| compound | system | functional | remark | Voronoi spin population of the atom [electrons] |
|---|---|---|---|---|
| ferroelectric orthorhombic HfO2 | Mg-Si pair (MgHf–SiHf), charge -1, spin 1/2, about C1 symmetry, nucleus: Hf with 7 O at 2.03 to 2.44 Å, 2.44 Å from the atom with the most spin | PBEsol on HSE06 geometries | this charge is never the stable one; the electron may be partly the host's own | -0.003 |